DFT results

Compound & Symmetry & Case & Functional & Shortest sulfur-aluminum distance [Å] & S offset from the closest perfect-lattice Al position (a vacancy) [Å] & S hop length [Å] \\
\hline
Al & Fm-3m & S$_{\mathrm{i}}$ migration, highest saddle point for 3D diffusion, S coordinated by 6 Al, host Al displaced from lattice sites & r²SCAN & 2.20 & 1.41 & 1.27 \\